Simulation summary

yttrium scandium oxide Y₃ScO₆ (R3, no. 146) by r²SCAN => density 4.92 g/cm³, ΔE vs. competing phases 61 meV per atom, cohesive energy E_c 7.15 eV per atom
scandium tin nitride Sc₂Sn₃N₄ (R3̄m, no. 166) by r²SCAN+rVV10 => net spin moment 0.0 Bohr magnetons per atom
ZrMnAu₂ intermetallic (P4/nmm, no. 129) by r²SCAN => E_form -0.5 eV per atom
titanium copper oxide Ti₄CuO₂ (Cmcm, no. 63), (1 3 0) slab by r²SCAN => surface energy per unit area 1.7 J m-2
lithium calcium copper telluride Li₃CaCuTe₃ (P2₁/m, no. 11) by r²SCAN+rVV10 => net spin moment 0.0 Bohr magnetons per atom
ScB₃S₆ (P321, no. 150) by r²SCAN+rVV10 => net spin moment 0.0 Bohr magnetons per atom
strontium magnesium zinc oxide Sr₂MgZn₂O₅ (C2/m, no. 12) by r²SCAN => volume 13 Å3/atom
calcium tin oxide Ca₄SnO₅ (P2₁/m, no. 11) by r²SCAN => density 4.10 g/cm³, ΔE vs. competing phases 69 meV per atom, cohesive energy E_c 5.40 eV per atom